Computed values

Crystal & Symmetry & System & Functional & Remark & Result \\
\hline
Al-site Zr at the [1$\bar{1}$0] symmetric tilt Σ3 (112) grain boundary in CsCl-type RhAl & - & segregation site: most open Al, boundary area per solute atom = 0.87 nm² & r²SCAN & not checked against measurements & segregation energy from a substitutional site in bulk RhAl (negative if bound) -0.66 eV \\
bare β-Ga2O3(010) & - & surface O atom (bonded to N of the adsorbate; 2.0 Å above the adsorbate-free surface's top heavy atom) beside reacted NF3 (split into NO (with O from the slab, with no bond to the surface) and 3 × F (on Ga)), coverage 0.73 per nm² & r2SCAN on r2SCAN+rVV10 geometries & the surface is metastable, as it has a lower form; other products may be lower & Bader charge of O (ground state) -0.54 e \\
isolated N adatom on the bare TiC(100) surface & - & - & RPBE & the same calculation in r2SCAN+rVV10 missed its lab check on barriers & hopping diffusion barrier in the easiest direction 0.830 eV \\
Pd substituted for one Ti atom 2.2 Å below the TiN(100) surface & - & - & rev-vdW-DF2 & this method missed its lab check on pure metals; run without spin, though it may be magnetic & substitution energy (Pd taken from solid Pd, Ti returned to solid Ti) 5.65 eV; segregation energy (from the like site 4.2 Å deep, negative if this site is favored) -0.65 eV \\
first intermediate in the aqueous cleavage of the Si-O bond of SiF3-OTi(OH)3 (a cluster model of a silicate of Ti) by OH⁻ & - & 3 further explicit waters, etchant at 1 mol/L, associative path; at this point: adduct & ωB97M-V/SMD//B3LYP-D4 & - & Si-O Wiberg bond order (bond to the leaving group) 0.70; intrinsic atomic orbital charge on the central Si 1.98 e; intrinsic atomic orbital charge on the leaving O -0.89 e \\
gas-phase abstraction pathway from Ti(CH$_{3}$)Cl$_{3}$ + Cl to Ti(CH$_{2}$)Cl$_{3}$ + HCl & - & - & CCSD(T)//ωB97X-D3(BJ) & the same calculation in ωB97M-V missed its lab check on activation energies; its basis overbinds saddles with such heavy atoms, so the barrier is probably too low & activation enthalpy at 298 K (from separated reactants, doublet path) 1.8 kJ/mol \\
zinc-blende-type AlN alloyed with Sr and Ti at cation fractions of 12.5% and 12.5%, respectively & - & fully relaxed Al$_{36}$Sr$_{6}$Ti$_{6}$N$_{48}$ supercell, one special quasi-random structure & r2SCAN+rVV10 & not checked against measurements & lattice constant a 4.532 Å \\
Ru(0001) covered by a quarter monolayer of hcp-hollow O in a (2×2) structure & - & band of the C-H stretch of CH bonded to two C and two Ru (one mode per cell) at the reacting site after the step RuCp2 → C10H9Ru* + H* (RuCp2 dissociates at a C-H bond of a ring), cell area 1.0 nm² & PBEsol & the product may have lower forms & mean length of the stretching bonds 1.107 Å \\
monoclinic HfO2 & P21/c & Nb on Hf's site next to Sr on Hf's site, charge -2, spin 1/2, about C1 symmetry, nucleus: Nb with 7 O at 1.93 to 2.32 Å, part of the defect and with the most spin & HSE06 & transition-metal guests' couplings missed their lab check; much of the isotropic part may be the PAW potential's error; the PAW potential put a test molecule's isotropic part far off; the orbital term is left out, and may be large & principal ⁹³Nb hyperfine value (smallest in size) -126 MHz; principal ⁹³Nb hyperfine value (middle in size) -198 MHz; principal ⁹³Nb hyperfine value (largest in size) -467 MHz; core-polarization part of the isotropic ⁹³Nb hyperfine coupling -47.8 MHz \\
amorphous indium zinc oxide with an atomic In:Zn ratio of 5:1 & - & O atom (neighbours In at 2.12 Å (which has 5 O), In at 2.13 Å (5 O), Zn at 2.21 Å (5 O), In at 2.36 Å (6 O); 2.03 Å from the defect) at an O vacancy holding one H (charge +1; as H on metal; the missing O was bonded to 4 In; nearest metals In at 2.0 Å, In at 2.3 Å, In at 2.5 Å, In at 2.9 Å and Zn at 3.4 Å) & r²SCAN & not checked against measurements; a learned potential made the glass; without the cell's charged background, about 0.2 eV higher per unit of positive charge; with the core hole its sign may differ & initial-state O 1s binding-energy shift (relative to its element's mean in the defect-free film) 0.05 eV; initial-state O 1s binding-energy shift (relative to the same atom without the defect) 0.49 eV \\
an antiparallel bilayer of MgBr2 in AbC AcB stacking & - & sites lettered from the bottom, anions in capitals & HSE06-D3(BJ) on r2SCAN+rVV10 geometries & not checked against measurements & electrostatic potential step (vacuum above minus below) -4.3 mV \\
Si & - & N–O defect pair ($\mathrm{N_{i}}$–$\mathrm{O_{i}}$), total spin moment of 1 μB in the 0 charge state and 0 μB in the -1 charge state & DD-r2SCAN & one charge is never the lowest (negative U); such values missed their lab check & vertical photoionization energy (electron release from charge -1) 0.34 eV; vertical emission energy if radiative (hole capture at charge -1) 0.81 eV \\
one H$_{2}$O molecule on free-standing graphene with a six-atom pore (one ring) & - & - & r2SCAN+rVV10 & r2SCAN+rVV10 missed its lab check on the few such cases measured; the molecule can also react with the sheet & adsorption energy (in its physisorption well, negative if bound) -0.263 eV \\
hexagonal TaSi$_{2}$ & P6$_{2}$22 & vacancy-mediated migration of Sc, on the Ta sublattice, in a pair with one Ta vacancy & optB86b-vdW on r2SCAN geometries & the same calculation in r2SCAN missed its lab check; an upper bound & activation energy of diffusion at a fixed vacancy concentration 5.43 eV \\
thermal ALD of Ni on Ni(111) from Ni(acac)2, then NH3 & - & doses: 10 Pa for 2 s then 100 Pa for 10 s, with 5 s purges, acac: acetylacetonate & a mean-field microkinetic model on optB88-vdW//rev-vdW-DF2 (worse than guessing on published processes) & this model missed its lab check; the model has no sink for the precursor's carbon, so any that stays limits growth; saturation is unsure, as dense layers rebuild the surface & lowest temperature of the ALD window (scanned from 50 to 400 °C) 325 °C \\
amorphous In-Ga oxide (In:Ga = 1:5) & - & O atom (bonded to 2 In and 1 Ga; to 1 In and 2 Ga without the defect; 3.42 Å from the defect) at an O vacancy (charge 0; the missing O was bonded to 3 Ga; nearest metals Ga at 1.5 Å, Ga at 1.5 Å, Ga at 3.4 Å, Ga at 3.7 Å and Ga at 3.7 Å) & HSE06 on r2SCAN geometries & such values missed their lab check; a learned potential made the glass; includes a lasting rearrangement of the glass; the sign means little, as η is near 1 & quadrupole coupling C_Q of ¹⁷O -3.79 MHz \\
(0001) face of bare titanium & - & ordered monolayer of the amine C4H11N (R-NH2 → RNH2*, R = butyl), areal density 4.49 nm⁻², 1-molecule supercell & rev-vdW-DF2 & r2SCAN+rVV10's magnetism here may be an artefact; without spin, though the layer may be magnetic & number of gauche bonds in the tails 0 per cell; mean number of bonds to the surface 1 per molecule; bond length from the molecule's N to the surface's Ti 2.24 Å \\
reaction Hf(NH2)CpCl* → Hf(NH2)Cl* + (Cp)* on Hf/N-terminated HfN(100) & - & - & RPBE//rev-vdW-DF2 & this method puts whole depositions too far uphill & reaction energy (each species adsorbed separately) 0.59 eV \\
Si(OH)$_{3}$–CH$_{3}$ + H$_{3}$O⁺(aq) (Si–C acid hydrolysis, low-k OSG cluster model) & - & 1 M etchant, +4 explicit H2O, dissociative route & ωB97M-V/SMD//B3LYP-D4 & this method missed its lab check; no saddle was found, so a constrained structure stands in for it; probably too high, as the hydronium must stay beside the bond & Gibbs energy of the third transition state relative to the separated reactants (Si-O forms and 2 H transfers, 25 °C) 143.6 kJ/mol \\
gas-phase dissociative ionization e⁻ + NbHEt4 → NbEt4 + H⁺ + 2 e⁻ & - & - & r2SCAN-D4//ωB97X-D3(BJ) & not checked against measurements & thermochemical threshold energy at 0 K 15.99 eV \\
cubic BN & F$\bar{4}$3m & Si on the B site ($\mathrm{Si_{B}}$), charge 0, spin 1/2, about C3v symmetry, nucleus: N with 3 B at 1.58 Å and 1 Si at 1.69 Å, 1.69 Å from the atom with the most spin & PBEsol on HSE06 geometries & this charge is never the stable one; the cell is far too small for this state & isotropic ¹⁴N hyperfine coupling a 23.8 MHz; axial ¹⁴N hyperfine coupling b (A∥ = a + 2b) 0.05 MHz; quadrupole coupling eQVzz/h of ¹⁴N -0.65 MHz; net spin on the atom (in its Voronoi cell) 0.008 electrons \\
near-interfacial As vacancy in the Al$_{2}$O$_{3}$/InAs(001) heterostructure (In-terminated substrate) & - & 8.2 Å into the InAs from interface 2, the lower cation-terminated (001) face of InAs against Al2O3, at a site bonded to 4 In & HSE06 & one site in one model; one charge is only metastable; this method missed its lab check & transition level above valence band of amorphous Al2O3 (+1/-1) 2.43 eV; transition level below conduction band of amorphous Al2O3 (+1/-1) 3.01 eV; transition level above valence band of InAs (0/-1) 0.53 eV; transition level below conduction band of InAs (0/-1) -0.28 eV; transition level above valence band of amorphous Al2O3 (0/-1) 2.32 eV; transition level below conduction band of amorphous Al2O3 (0/-1) 3.11 eV \\
Ge(100)-(2×1):H,SH (one of each per dimer, SH at the same end of every dimer in a row) & - & band of the Ge-S stretch of SH bonded to Ge (3 modes per cell) at the reacting site before the step S-H* + Hf(NMe2)4 → S-Hf(NMe2)3* + HNMe2, cell area 1.3 nm² & PBEsol & - & harmonic wavenumber (intensity-weighted mean) 370 cm-1 \\
(001)-oriented polar orthorhombic Hf$_{0.5}$Zr$_{0.5}$O$_{2}$ film (space group Pca2_1) between two short-circuited RuAl(110) electrodes & - & 8 cation layers, ordered alloy, CsCl-structure RuAl lattice-matched to the film, abrupt monodomain, P measured from cubic fluorite, top interface with an extra 1/2 F per outermost cation, polarization directed toward the top interface & RPBE on r2SCAN+rVV10 geometries & not checked against measurements; includes any change in the interface's reconstruction & energy change from the stoichiometric interface (relative to F2 at 0 K, uncorrected) -3.63 eV per F added \\
hexagonal Hf & P6$_{3}$/mmc & Cu substituting for Hf at the I2 intrinsic stacking fault on (0001) & r²SCAN & not checked against measurements & segregation energy (on the site nearest the fault plane, negative if bound) -0.136 eV; segregation energy (on the lowest site near the fault, negative if bound) -0.172 eV \\
Al(CH3CH(CH2)CH3)3 adsorbed on Al/Sc-terminated Al3Sc(111) precovered with 2.0 (MeCp) per nm² & - & surface cell area 2.03 nm² & r2SCAN+rVV10//rev-vdW-DF2 & the same calculation in rev-vdW-DF2 missed its lab check on clean surfaces & adsorption energy (negative if bound) -1.41 eV \\
the transition state of the gas-phase ligand exchange Hf(N(CH3)2)4 + BCl3 → Hf(N(CH3)2)3Cl + BCl2N(CH3)2 & - & singlet path, step 2 of 2 & ωB97X-D3(BJ) & - & magnitude of the imaginary frequency 82 cm-1; total Hirshfeld charge on the first reactant's atoms 0.17 e \\
amorphous In-Ga-Zn-O (In:Ga:Zn = 2:1:1) & - & O atom (bonded to 2 In and 1 Ga; 3.63 Å from the defect) at an O vacancy with one H 3.7 Å away (charge -1; as H on metal; the missing O was bonded to 1 In, 1 Ga and 1 Zn; the metals nearest to the vacant site are In at 2.2 Å, In at 2.6 Å, Ga at 3.3 Å, Zn at 3.6 Å and Ga at 3.8 Å) & LAK on r2SCAN geometries & such values missed their lab check; a learned potential made the glass; it may ionize in a larger cell; metals trap two of the electrons, and in HSE06 such forms are almost never as stable as charge +1; includes a lasting rearrangement of the glass & quadrupole coupling C_Q of ¹⁷O 4.05 MHz \\
rutile (TiO$_{2}$) & - & H–H defect pair ($\mathrm{H_{i}}$–$\mathrm{H_{i}}$), charge 0, spin 1, about C1 symmetry, nucleus: Ti with 6 O at 1.99 to 2.04 Å, 7.49 Å from the atom with the most spin & HSE06 & hardly checked against measurements for such a metal; much of the isotropic part may be the PAW potential's error; the orbital term is left out, and may be large & isotropic ⁴⁷Ti hyperfine coupling a 14.7 MHz \\
amorphous Ga-Zn oxide (Ga:Zn = 2:1) & - & O atom (bonded to 3 Ga at 1.86 to 1.89 Å), defect-free, quenched sample 5 & r²SCAN & such values missed their lab check; a learned potential made the glass & quadrupole coupling C_Q of ¹⁷O 5.51 MHz; field-gradient asymmetry η 0.21 \\
a-La$_{2}$Hf$_{2}$O$_{7}$ & - & reaction Hf-O + H2 → Hf-H + H-O of one molecule with one Hf-O bond, lowest located in a site search for this bond type & r2SCAN+rVV10 & this method missed its lab check on reaction energies; a learned potential made the glass; the search is unsure in glasses with a metal; the energy may include a settling of the glass & reaction energy (from the free gas and the empty glass, negative if favourable) -0.02 eV \\
elementary step CH$_{3}$CH$_{2}$I* → C$_{2}$H$_{5}$* + I* on PF$_{3}$-covered Rh(111) with 3.0 preadsorbed PF$_{3}$ per nm² & - & surface cell area 1.01 nm² & harmonic transition-state theory on RPBE//rev-vdW-DF2 & any barrier to entering the layer is left out & log10 of the reaction probability per collision from the gas (300 °C, if the layer doesn't block it) -9.8 \\